Computed values

We ran r2SCAN meta-GGA on a neutral Ni vacancy (site 1 of 2) in CoNi4Si10 in Immm (30-atom cell, from the pure elements) (remark: doubtful: it includes the strain energy of another functional's geometry) and found that its E_form is 2.97 eV.
We ran PBEsol+D3 on Ge3Sn2SiN8 in #6 and found that its alloy formation enthalpy from the Pm parent compounds Ge3Si3N8 and Ge3Sn3N8 is 17.47 meV per atom.
When WC-type ZrTe is calculated with DFT (PBEsol), the mean carrier speed at the Fermi energy is 2.610 10⁵ m/s.
We ran DFT (PBE) on the (10-10) surface of Mg5Au in R32 (7.7 Å film) and found that its mean nearest-neighbor separation is 2.795 Å, its slab thickness between the outermost nuclei is 7.020 Å and its min. internuclear distance is 2.713 Å.
When orthorhombic ZnSb(010) in #61 (11.7 Å thin film) is calculated with DFT-LDA, the E_vac − E_CBM is 4.18 eV.
When MoW2Si6(001) in #21 (13.2 Å thin film) is calculated with r2SCAN meta-GGA, the WF is 4.23 eV.
We ran DFT (PBEsol) on VTa2C3 in #71 and found that its volume is 10.4 Å³/atom.
We ran HSEsol on YCuOS(11-20) in #160 (7.6 Å thin film) and found that its E_vac − E_VBM is 4.95 eV.
When an ultrathin sheet of Bi2Sb2Se3Te3 in #12 (1 ML) is calculated with PBE+D3(BJ), the calculated E_g (direct) is 0.993 eV.
When SnHf3Y4O14 in #166 is calculated with DFT (PBE), the orientationally averaged effective hole mass (harmonic average) is 1.123 mₑ.
We ran DFT (PBE) on Heusler MnCo2Ti in #225 and found that its volume is 12.5 Å³/atom.
We ran r2SCAN meta-GGA on a neutral Mg vacancy defect (Vac_Mg) (next to 1 S and 3 Te) in Mg2STe in #156 (36-atom cell, μ_i = μ_i(pure element)) and found that its E_form is 4.12 eV.
When a substitutional Sb impurity at the Se site (Sb_Se) in MoSSe in #187 (+2% (0001) epitaxial strain, dopant fraction 1/8) is calculated with rev-vdW-DF2, the energy of substitution is 1.94 eV.
We ran DFT (PBE) on a substitutional Zn impurity at the Al site (Zn_Al) (site 2 of 3) in Al3Mg5 in #38 (1 of 24 replaced) and found that its lattice parameter a is 5.015 Å, its unit-cell edge length b is 6.102 Å, its cell parameter along the c axis is 10.52 Å, its average of the 12 shortest interatomic distances from the doping site is 3.042 Å and its relative change in volume per atom is -0.132 %.
We ran SevenNet-0 (machine-learned potential) on Ga2PAs in #156 and found that its volume is 22.2 Å³/atom.
We ran PBE+D3(BJ) on FeTaSe4 in Cm and found that its volume is 19.7 Å³/atom.
We ran DFT (PBEsol) on PdLi2O2(010) in #71 (5.7 Å thin film) and found that its E_vac − E_CBM is 3.28 eV.
We ran HSE06+D3(BJ) on an ultrathin sheet of InSe in #160 (1 ML) and found that its E_vac − E_VBM is 6.51 eV.
We ran DFT-LDA on 2H-SiGe(11-20) (7.9 Å layer with hydrogen surface passivation) (remark: doubtful: it includes the strain energy of another functional's geometry) and found that its E_surf with the bulk solid and H2 molecules as reference states is 0.117 J/m^2.
When La2FeAlO6 in R-3 is calculated with MACE-MPA-0 (machine-learned potential) (remark: not the ground state), the volume is 11.9 Å³/atom.
We ran DFT-LDA on SnAg2BaS4(010) in #23 (10.7 Å thin film) and found that its E_vac − E_CBM is 4.48 eV.
We ran DFT (PBE) on SnMn3 in #194 and found that its magnetization M is 1.25 Bohr magnetons per atom.
We ran DFT (PBEsol) on a neutral Ga antisite on the Sb site (Ga_Sb) in GaInAsSb in #156 (36-atom cell, μ_i = μ_i(pure element)) and found that its E_form is 1.12 eV.
We ran r2SCAN meta-GGA on Ca2GeO4 in #14 (remark: doubtful: it includes the strain energy of another functional's geometry) and found that its formation energy is -2.77 eV/atom.
We ran DFT (PBE) on a substitutional Si impurity at the B site (Si_B) (site 4 of 4) in AlB4N4P in #160 (1 of 16 replaced) and found that its N(E) within ~0.4 eV of E_F is 0.082 states/eV per atom.
We ran DFT (PBEsol) on Bi substituting for Se in Zn2SeTe in R3m (25% Bi) and found that its lattice parameter a is 4.216 Å, its cell parameter along the c axis is 20.18 Å, its average of the 4 shortest interatomic distances from the doping site is 2.633 Å and its relative change in volume per atom is 3.515 %.
When AlZnMn2 in #123 is calculated with MACE-MPA-0 (machine-learned potential), the formation energy is -0.15 eV/atom.
When Sn2CdMgP4 in #82 is calculated with DFT (PBEsol), the lattice parameter a is 5.895 Å and the cell parameter along the c axis is 11.48 Å.
When CoPt2Si6 in Immm is calculated with PW91, the N(E) within ~0.4 eV of E_F is 0.195 states/eV per atom.
When MnTiS2Br2 in Pmm2 is calculated with rev-vdW-DF2, the N(E) within ~0.2 eV of E_F is 0.641 states/eV per atom, the spin polarization around the Fermi energy is -5.29 % and the maximum local spin moment is 3.717 Bohr magnetons.
When the (110) surface of Nb2WCrN2 in P4mm (8.7 Å film) is calculated with r2SCAN meta-GGA (remark: doubtful), the surface formation energy is 2.43 J/m^2.
When neutral H at an interstitial site (H_i) in trigonal Te in #154 (simulation box of 27 atoms) is calculated with DFT (PBEsol), the maximum host-atom displacement Δr_max is 0.370 Å.